DFT results

[r2SCAN+rVV10 with HSE06 band edges] silver magnesium gallium selenide AgMgGaSe3 (space group Cm), Mg on the Ag site (MgAg): ε(+1/0) − Ev = 1.27 eV, donor ionization energy (+1/0) = 0.03 eV